DFT results

- cubic sodium actinium selenide NaAc3Se4 in Pm-3m, cubic: Ziman's formula (on r2SCAN's electron-phonon coupling, with PBEsol's spin-orbit correction) rise of the phonon-limited resistivity with temperature at 300 K in r2SCAN, with any correction for spin-orbit coupling 0.346 % per K